r2SCAN meta-GGA gives the point defect Pt(Si) in zinc-blende SiGe (chemically ordered alloy, total spin moment of 2 μ_B in the 0 charge state and 1 μ_B in the -1 charge state) (remark: the same atoms are lower as another defect; the spin is unsure; a lower electronic state was found; such values missed their lab check) an emission width at 0 K (hole capture at charge -1) of 0.09 eV.

r2SCAN ΔSCF on r2SCAN+rVV10 geometries predicts that a C atom (bonded to 3 H and Al; C-Al 1.95 Å) of intact adsorbed AlMe2Cl on amorphous InGaZnO4 with 6.9 OH per nm² (coverage 0.86 per nm²) (remark: its lab check passed, but had no case like this; one small patch, and a learned potential made the glass; the surface is metastable, as it has a lower form; a bond of the surface opens) has a core-level C 1s binding energy (from the vacuum level of the adsorbate-free surface, calibrated to one measured line) of 288.16 eV.

rev-vdW-DF2 gives O_Rh in Rh(110) (site depth 5.2 Å) (O displaced from the lattice site after relaxation) (remark: this method missed its lab check on pure metals) a substitution energy (O taken from gaseous H2O minus H2, Rh returned to solid Rh) of 3.48 eV.

rev-vdW-DF2//r2SCAN+rVV10 gives the reaction [C4H7O]* + Ru(tmm)(CO)3 → [C4H7O]Ru(tmm)(CO)2* + CO (Ru(tmm)(CO)3 = tricarbonyl(trimethylenemethane)ruthenium) at a full inhibitor layer of butanal (bound by butanal → C4H7O* + ½ H2; 5.6 per nm²) on clean TiN(100) surface (in-plane cell area 1.78 nm²) (remark: not checked against measurements; an unconfirmed saddle; its electronic state is in doubt) an activation barrier (from the adsorbed state) of 3.15 eV.

r2SCAN+rVV10 predicts that the reaction Hf-O + NH3 → Hf-NH2 + H-O of one molecule with one Hf-O bond in HfSiO4 glass (post-reaction structure for one scissile bond (1.93 Å, chosen for a low TS), attacked Hf center bound to 6 O, leaving-group O to 2 Hf at 144° to the scissile bond) (remark: a learned potential made the glass; other bonds change too; the attacked bond doesn't fully break) has a distance from the attacked Hf to the leaving O of 2.12 Å, a distance from the attacked Hf to the molecule's N of 2.20 Å, a distance from the molecule's N to the transferred H of 3.05 Å and a distance from the leaving O to the transferred H of 0.97 Å.

RPBE ΔSCF on r2SCAN+rVV10 geometries gives a surface Ru atom (bonded to O and 9 Ru, and to In of the adsorbate; 1.2 Å below the adsorbate-free surface's top heavy atom; one of 3 alike) beside intact adsorbed InCl3 on Ru(0001)-(2×2) with 0.25 ML of O in hcp sites (at a coverage of 0.99/nm²) (remark: its lab check passed, but had no case like this; partly dissociated, with a bond stretched by over 18%; at best metastable, as a reacted form is lower) a core-level Ru 3d5/2 binding energy (from the Fermi level, calibrated to one measured line) of 279.99 eV and a core-level Ru 3d5/2 binding-energy shift (relative to the substrate's own line) of 0.00 eV.

r2SCAN+rVV10 predicts that a Cl atom (in Cl3HfMgO; bonded to Hf) of the adsorbed product of the step Mg-O-H* + HfCl4 → Mg-O-HfCl3* + HCl (earlier: MgCp2 binds at O-H and loses Cp as CpH, then H2O replaces the grafted group's Cp with OH, releasing CpH) on hydroxylated α-cristobalite SiO2(101) (single silanols, 4.9 OH/nm²) (at a coverage of 0.61/nm²) (remark: the product may have lower forms) has a bond length Cl-Hf of 2.33 Å and a height above the adsorbate-free surface's top heavy atom of 5.0 Å.

DFT (PBEsol) gives the rutile modification of TiO2 (Cm phase under (111) epitaxial strain to match IrO2) (remark: not checked against measurements; its symmetry isn't settled) a strain energy relative to the stress-free cell of 31.3 meV per formula unit, a mean in-plane stress (positive if tensile) of -2.6 GPa, a strain imposed on the film's plane through the basal lattice constant (positive if tensile) of -2.63 % and a strain imposed on the film's plane through lattice constant c (positive if tensile) of 7.32 %.

r2SCAN + Landauer transport predicts that the C11b MoSi2(110)/C11b MoSi2(110) interface containing 2.8 × 10¹⁴ N atoms/cm² (stack given from the bottom upwards, close-packed rows aligned) (remark: this method missed its lab check on sharp joins of pure metals; an idealized interface; sensitive to the cell, as the crystal has few channels) has a specific resistance of 2.55 fΩ m², a mean electron reflection probability of 22.3 % and a Landauer conductance per area of 0.08726 ×10¹⁵ S/m².

r2SCAN on HSE06 geometries predicts that the point defect O(i) in β-Si3N4 [#176] (charge -1, spin 1/2, about Cs symmetry, nucleus: N with 3 Si at 1.72 to 1.79 Å, 2.18 Å from the atom with the most spin) (remark: this charge is never the stable one; in a test radical the isotropic part was over 25% off the all-electron value) has an isotropic ¹⁴N hyperfine coupling a of 15.1 MHz and an axial ¹⁴N hyperfine coupling b (A∥ = a + 2b) of 11.7 MHz.

r2SCAN meta-GGA predicts that the point defect Ru(i) in wurtzite GaN [#186] (net magnetization 0 μB (q = +2), 1 μB (q = +1)) (remark: one charge is never the lowest (negative U); this method missed its lab check) has a transition level above valence band (+2/+1) of 2.04 eV and a transition level below conduction band (+2/+1) of 0.33 eV.

r2SCAN on HSE06 geometries predicts that the point defect Sn(Hf) in baddeleyite-type HfO2 (charge +1, spin 1/2, about C1 symmetry, nucleus: Sn with 7 O at 2.03 to 2.33 Å, part of the defect, 2.16 Å from the atom with the most spin) (remark: the isotropic part lacks core polarization) has an isotropic ¹¹⁹Sn hyperfine coupling a of 138 MHz and an axial ¹¹⁹Sn hyperfine coupling b (A∥ = a + 2b) of 4.41 MHz.

B2GP-PLYP-D3(BJ)//ωB97X-D3(BJ) predicts that the gas-phase dissociative ionization e⁻ + AsHMe → AsH + CH3⁺ + 2 e⁻ (remark: not checked against measurements) has a thermochemical threshold energy at 0 K of 12.21 eV.

LAK on r2SCAN geometries predicts that an O atom (bonded to 2 Ga and 1 Zn at 1.83 to 1.96 Å) in a-InGaZnO (In:Ga:Zn = 1:1:4) (pristine structure from quench run 2) (remark: such values missed their lab check; a learned potential made the glass) has a quadrupole coupling C_Q of ¹⁷O of 4.64 MHz.

HSE06-D3(BJ)//r2SCAN+rVV10 with a CCSD(T) cluster correction predicts that the reaction GeH2(g) → GeH2* (addition to dangling bonds; the Ge atom bridges the two sites) at the two atoms of one dimer (bare Si and bare Si) on otherwise H-covered Si(001)-2×1 (2.36 nm² cell) (remark: not checked against measurements) has a reaction energy (from the separated reactants to the product) of -2.99 eV.

r2SCAN+rVV10//rev-vdW-DF2 predicts that the Cl-transfer step from adsorbed SiH2Cl to the Mo(321) surface, SiH2Cl* → SiH2* + Cl* (remark: the same calculation in rev-vdW-DF2 missed its lab check; further bonds break past the saddle) has an activation barrier from the adsorbed reactant of 0.19 eV.

ωB97X-D3(BJ) predicts that the gas-phase reaction MoCl5 + SiF(OSiH3)3 → MoCl4F + SiCl(OSiH3)3 (second reactant: a molecular model of a fluoride; surface modeled: silica) has a Mo-Cl distance (reacting bond in the first reactant) of 2.28 Å, a Mo-Cl Mayer bond order (reacting bond in the first reactant) of 1.13, a Hirshfeld charge on the Mo in the first reactant of 0.65 e, a Si-F distance (reacting bond in the second reactant) of 1.58 Å, a Si-F Mayer bond order (reacting bond in the second reactant) of 1.22 and a Hirshfeld charge on the Si at the reaction site in the second reactant of 0.63 e.

scalar-relativistic r2SCAN predicts that an isolated Sc⁰–Kr⁰ atom pair (lowest-lying state found, unrestricted orbitals) has an expectation value of S² (2 Å apart) of 0.87, an expectation value of S² (2.2 Å apart) of 0.96, an expectation value of S² (2.4 Å apart) of 1.02, an expectation value of S² (2.6 Å apart) of 1.25, an expectation value of S² (2.8 Å apart) of 1.26 and an expectation value of S² (3 Å apart) of 1.26.

transition-state theory on rev-vdW-DF2//r2SCAN+rVV10 predicts that the reaction HfCp(NMe2)3 → C11H22HfN3* + H* (by C-H scission; HfCp(NMe2)3 = (cyclopentadienyl)tris(dimethylamido)hafnium) at a full inhibitor layer of methanesulfonic acid (bound by MeSO3H → CH3SO3* + ½ H2; 6.1 per nm²) on clean (110) facet of W (1.48 nm² periodic slab, gas held at 10 Pa) (remark: not checked against measurements; a product has no bond to the surface, and might desorb; an inhibitor lifts off the surface, over an unknown barrier; an unconfirmed saddle; includes a rearrangement of the surface; the inhibitors move aside, over an unknown barrier; with estimated vibrations) has a log10 of the reverse rate constant in s⁻¹ (250 °C) of 5.3.

r2SCAN meta-GGA gives the point defect Mg(Zr) in HfZrO4 [#65] (remark: this charge state isn't settled) a distance from the Mg atom to its nearest neighbour, O (charge +1) of 1.93 Å, a displacement of the Mg atom from the lattice site (charge +1) of 0.34 Å, a distance from the Mg atom to its nearest neighbour, O (charge -1) of 2.10 Å and a displacement of the Mg atom from the lattice site (charge -1) of 0.06 Å.

RPBE//rev-vdW-DF2 gives the surface reaction CHCCHO(ads) + O(ads) → CHCCO(ads) + OH(ads) on Cu(111) an activation barrier from the separately adsorbed reactants of 0.88 eV.

harmonic transition-state theory on RPBE//rev-vdW-DF2 predicts that AlF2I* → AlF2* + I* on Al/Ir-terminated IrAl(110) (remark: DFT didn't follow the whole path) has a log10 of the backward rate constant in s⁻¹ (300 °C, per site at unit coverages) of 8.7 and a log10 of the reaction probability per collision from the gas (300 °C) of 0.0.

RPBE//rev-vdW-DF2 predicts that bond scission in SiClI3* yielding SiClI2* + I* on Si-terminated TiSi(210) (axes chosen so that b < c < a) (remark: an adsorbate has partly split; it probably has a faster way to split) has an activation barrier from the adsorbed reactant of 0.29 eV.

PBEsol ΔSCF on r2SCAN+rVV10 geometries gives a surface Zn atom (bonded to 3 O, and to C of the adsorbate; 1.0 Å below the adsorbate-free surface's top heavy atom) beside reacted InMe3 (split into C2H6In (on O) and CH3 (on Zn)) on hydroxylated wurtzite ZnO(0001) (5.6 bridging OH/nm²) (at a coverage of 0.92/nm²) (remark: its lab check passed, but had no case like this; the slab has an unscreened polarization field; the slab's own field lowers the top's lines by roughly 0.2 eV against the substrate's; other products may be lower) a core-level Zn 2p3/2 binding-energy shift (relative to the substrate's own line) of -0.07 eV.

r2SCAN+rVV10 gives the reaction Hf* + TMEDA(g) → Hf(TMEDA)* (TMEDA = tetramethylethylenediamine) at the added Hf atom (originally bonded to 6 F) on HfF4(100) slab with one more HfF4 unit (1.52 nm² slab cell) (remark: not checked against measurements) a reaction energy of the ligand's uptake of -3.03 eV.

HSE06 hybrid DFT predicts that monoclinic (P21/c) ZrO2 with Mo on 6.25% of the cation sites and compensating vacancies on 3.12% of the cation sites (stress-free, one quasi-random Zr29Mo2O64 cell) has a mean static permittivity (at fixed strain) of 20.5, a lowest principal static permittivity (at fixed strain) of 18.2, a middle principal static permittivity (at fixed strain) of 21.3 and a highest principal static permittivity (at fixed strain) of 22.1.

PW6B95-D3(BJ)//ωB97X-D3(BJ) gives the gas-phase protolysis Cu(Me-amd) + CH3OH → Cu(CH3O) + HMe-amd (HMe-amd: N,N'-dimethylacetamidine, Me-amd: N,N'-dimethylacetamidinate) (remark: the same calculation in ωB97M-V missed its lab check on transition metals' reaction enthalpies) a reaction enthalpy at 298 K of 54.9 kJ/mol.

r2SCAN meta-GGA gives a Zn atom (bonded to 4 O at 1.95 to 2.07 Å) in amorphous In-Ga-Zn oxide (In:Ga:Zn = 3:1:2) (defect-free, quenched sample 7) (remark: such values missed their lab check; a learned potential made the glass) a quadrupole coupling C_Q of ⁶⁷Zn of -14.4 MHz and a field-gradient asymmetry η of 0.63.

r2SCAN+rVV10 gives a C atom (bonded to 3 H and C; one of 2 alike) of intact adsorbed acetylacetone (enol) on surface-hydroxylated m-ZrO2(-111) (4.5 OH_br/nm²) (at a coverage of 0.75/nm²) (remark: at best metastable, as a reacted form is lower; a bond of the surface opens) a bond length C-H of 1.09 Å, a bond length C-C of 1.52 Å and a height above the adsorbate-free surface's top heavy atom of 2.4 Å.

r2SCAN+rVV10 predicts that Ti single atom on pristine 1H-phase MoS2 monolayer, free-standing (remark: this method missed its lab check) has an energy relative to the free atom (at the transition state for passing through) of -0.17 eV and an energy relative to bulk Ti (at the transition state for passing through) of 4.71 eV.

r2SCAN-D4/SMD//B3LYP-D4 predicts that the aqueous cleavage of the Si-O bond of Si(OSiH3)2(OH)-OSiH3 (a cluster model of SiO2) by water (helped by acetic acid) (1 M etchant, 3 more waters treated explicitly, associative channel) (remark: this method missed its lab check) has a Gibbs energy of the reactant complex relative to the separated reactants (25 °C) of 10.9 kJ/mol, a Gibbs energy of the first transition state relative to the separated reactants (Si-O forms, 25 °C) of 61.1 kJ/mol, a Gibbs energy of the intermediate relative to the separated reactants (adduct, 25 °C) of 52.2 kJ/mol, a Gibbs energy of the second transition state relative to the separated reactants (Si-O breaks and 2 H transfers, 25 °C) of 71.1 kJ/mol and a Gibbs energy of the product complex relative to the separated reactants (25 °C) of 22.5 kJ/mol.

rev-vdW-DF2 with HSE06 band edges predicts that the point defect As(Mg) in rock-salt MgO (chemical potentials referenced to the elemental phases) (remark: not checked against measurements) has a formation energy with Fermi level in mid gap of 5.69 eV and a most stable charge with Fermi level in mid gap of 1 e.